Calculations on Ca5 In2 Sb6 (No. 55) with r2SCAN's bands fitted to HSE06's (with spin-orbit coupling) yield a SOC-included HSE06 gap of the input bands of 0.53 eV.

Calculations on Rb2Te3 (Pnma) (temperature: 600, bands: hse06, carriers: electrons, doping: 19) with r2SCAN's bands fitted to HSE06's (with spin-orbit coupling) yield a SOC-included HSE06 gap of the input bands of 1.35 eV.

With r2SCAN's bands fitted to HSE06's (with spin-orbit coupling), we obtain for Bi2 S4 Sn1 (No. 166) a SOC-included HSE06 gap of the input bands of 0.46 eV.

With r2SCAN's bands fitted to HSE06's (with spin-orbit coupling), we obtain for Ag2 Ge1 Hg1 S2 Se2 (No. 5) a SOC-included HSE06 gap of the input bands of 0.89 eV.